First-principles data

HfNb2Mo (Immm) was studied in r2SCAN, where its atomic volume equals 18.2 Å3/atom. Within MN15-L, Ti2FeIr2PdAl2 (P-4m2) (+1% biaxial strain in the (001) plane) is found to have a mean density of states in a window of roughly ±0.2 eV centred on EF of 0.532 states/eV per atom, a spin polarization ratio near the Fermi energy of -8.23 % and a maximum local spin moment of 2.409 μ_B. IBrCl2 (P-1) was studied in rVV10, where its G_Hill equals 6.14 GPa, its aggregate Young's modulus Y (VRH) equals 16.14 GPa and its Poisson's ratio from the Hill-averaged bulk and shear moduli equals 0.314. Within PBEsol, GeCu2O4 (Fddd) ((110)-plane biaxial strain: +1%) (remark: doubtful: it relaxed to a cell whose proportions differ from the given one's by over 8%) is found to have a calculated bandgap energy of 0.00 eV. LuAuSi (P63/mmc) (at the lattice parameters of LaAuSi) was studied in r2SCAN, where its calculated bandgap energy equals 0.00 eV. Within r2SCAN, BaAu2 (P6/mmm) (remark: doubtful) is found to have a mean density of states in a window of roughly ±0.2 eV centred on EF of 0.337 states/eV per atom and an average Fermi velocity of 6.001 10⁵ m/s. Within HSE06, Pt2InF8 (C2/m) ((010)-plane biaxial strain: +3%) is found to have a calculated bandgap energy of 0.00 eV. Within HSE06, GdIr2Ga2 (I4/mmm) (+2% uniaxial strain along [001], other dimensions held) is found to have a calculated bandgap energy of 0.00 eV. Within r2SCAN, YNi4Ge (Cmmm) is found to have an atomic volume of 13.7 Å3/atom. Within PBEsol, Ga3AlSb3As (Cm) is found to have an aggregate shear-wave velocity VS of 2.522 km/s and a Debye temperature from elastic constants of 277.7 K. LiCuInAlSe4 (I-4) was studied in PET-OMat-S (machine-learned potential), where its G_Hill equals 20.43 GPa, its aggregate Young's modulus Y (VRH) equals 53.24 GPa, its C11 equals 61.14 GPa, its C12 equals 35.55 GPa, its C13 equals 36.54 GPa and its C33 equals 66.05 GPa. Within revTPSS, IrZn2 (Fm-3m) is found to have a mean density of states in a window of roughly ±0.2 eV centred on EF of 0.330 states/eV per atom and an average Fermi velocity of 7.170 10⁵ m/s. Mn3CoNi2 (P4/mmm) was studied in HSE06, where its calculated bandgap energy equals 0.00 eV. Within PBEsol, Ca3AlO (Pm-3m) (remark: without LO-TO splitting) is found to have a highest phonon wavenumber at q = 0 (without LO–TO splitting) of 280 1/cm. VAu (P21/m) was studied in r2SCAN (remark: without LO-TO splitting), where its highest phonon wavenumber at q = 0 (without LO–TO splitting) equals 275 1/cm. Within r2SCAN, SnPb3C2Ge2 (Pmm2) (-1.6% biaxial strain in the (001) plane) (remark: without LO-TO splitting) is found to have a highest phonon wavenumber at q = 0 (without LO–TO splitting) of 479 1/cm. Within HSE06, Ca3Zn2Ga (P4/mmm) ((100)-plane biaxial strain: +1%, cell clamped out of plane) is found to have a calculated bandgap energy of 0.00 eV. strontium dioxide (SrO2) (Cmcm) (uniaxial strain ∥ [100]: -1%) was studied in GAM, where its calculated minimum direct band gap equals 2.744 eV. Within PBEsol, ZnAlAsS (R3m) is found to have a frequency of the lowest Γ-point optical mode (negative values denote imaginary frequencies) of 68.49 1/cm. rubidium iodate (RbIO3) (R3m) was studied in PBEsol, where its formation enthalpy equals -1.07 eV atom⁻¹. Within LDA, SnPbF2Br2 (Pm) (remark: doubtful: it includes the strain energy of another functional's geometry) is found to have an energy relative to the composition-weighted average of SnFBr and PbFBr in their P21/m forms of -1.632 meV atom⁻¹. AgCuAl2Te4 (I-4) (+2% biaxial strain in the (100) plane) was studied in optB88-vdW, where its strain energy per atom equals 4.012 meV atom⁻¹ and its mean in-plane stress σ∥ (positive = tensile) equals 1.030 GPa. Within r²SCAN+D4, CsNa2BiBr6 (R3) ((0001)-plane biaxial strain: +2.4%) is found to have a strain energy per atom of 3.081 meV atom⁻¹ and a mean in-plane stress σ∥ (positive = tensile) of 0.567 GPa. Within HSE06, AuCoP (P4/nmm) is found to have a frequency of the lowest Γ-point optical mode (negative values denote imaginary frequencies) of 50.47 1/cm.